First-principles data

RuPt8 (I4/mmm)
functional: vdW-DF2
calculated bandgap energy: 0.00 eV